Calculated properties

## Mo6Ta (Fmmm), +2% strain applied along the [010] axis
EAM (force field) results
strain energy: 5.851 meV/atom
uniaxial stress (+ tensile, − compressive): 5.926 GPa

## ordered Ga0.5Al1.5O3 (Cm), biaxial ε∥ = -1%, (100) plane
PET-MAD-S 1.6 (machine-learned potential) results
strain energy: 2.028 meV/atom
average in-plane stress (σxx + σyy)/2 (tensile > 0): -3.280 GPa

## SnSi2O6 (C2), biaxial ε∥ = +2.4%, (010) plane
MACE-MPA-0 (machine-learned potential) results
strain energy: 4.805 meV/atom
average in-plane stress (σxx + σyy)/2 (tensile > 0): 2.094 GPa

## willemite-II silicon nitride, +2.4% strain applied along the [001] axis
PET-MAD-S 1.6+D3(BJ) (machine-learned potential) results
strain energy: 4.047 meV/atom
uniaxial stress (+ tensile, − compressive): 5.823 GPa

## SnSrO2 (P2_1/m), sheared by +1.5% between the [001] and [010] axes
PET-OMAD-S (machine-learned potential) results
strain energy: 0.435 meV/atom
shear component of the stress tensor: 0.454 GPa

## titanium orthosilicate (Cmmm), biaxial ε∥ = -1%, (001) plane
GGA-PBE results
strain energy: 2.707 meV/atom
average in-plane stress (σxx + σyy)/2 (tensile > 0): -4.316 GPa

## Re3Co3Pt2 (P-6m2), +1.5% shear strain between [11-20] and [0001]
MACE-MPA-0 (machine-learned potential) results
strain energy: 0.918 meV/atom
shear component of the stress tensor: 1.451 GPa

## ordered InP0.8Sb0.2 (I-4m2), -2% strain applied along the [100] axis
GFN1-xTB (tight binding) results
strain energy: 2.147 meV/atom
uniaxial stress (+ tensile, − compressive): -1.248 GPa

## TaTiPb2O6 (P4/mmm), +0.5% strain applied along the [100] axis
SevenNet-l3i5 (machine-learned potential) results
strain energy: 0.255 meV/atom
uniaxial stress (+ tensile, − compressive): 1.230 GPa

## SnZn2GeO6 (R3), biaxial ε∥ = +2%, (0001) plane
rigid-ion Morse (force field) results
strain energy: 9.727 meV/atom
average in-plane stress (σxx + σyy)/2 (tensile > 0): 7.426 GPa

## GaInAsSb (P3m1), -0.75% biaxial strain in the (0001) plane
PET-OMAD-S (machine-learned potential) results
strain energy: 1.050 meV/atom
average in-plane stress (σxx + σyy)/2 (tensile > 0): -0.778 GPa

## hexagonal lanthana (P-3m1), biaxial ε∥ = +1.5%, (0001) plane
r²SCAN results
strain energy: 5.083 meV/atom
average in-plane stress (σxx + σyy)/2 (tensile > 0): 3.234 GPa